Compound; Case; Theory; Remark; Desorption energy E_des of the volatile product [eV]
α-cristobalite SiO2(101) slab terminated by 4.9 single Si–OH groups per nm² of surface; "etch step (*O)GeF3 + HCl(g) → *OH + GeClF3(g) (HCl breaking the last Ge-O back bond; once the site has reacted with 2 HF; Ge in place of the reacting Si atom; the site also has a dative bond to *OH), lateral cell size: 1.63 nm²"; rev-vdW-DF2//r²SCAN+rVV10; "not checked against measurements; a better way to the gas may need less"; 0.45